First-principles data

When TaLaAs2 (R-3m) is calculated with r2SCAN meta-GGA, the D_calc is 8.658 g/cm³, the ⟨dNN⟩ is 2.753 Å, the a-axis length is 3.970 Å, the unit-cell parameter c is 19.80 Å and the mean Ta-site bond distance (CN = 6) is 2.672 Å.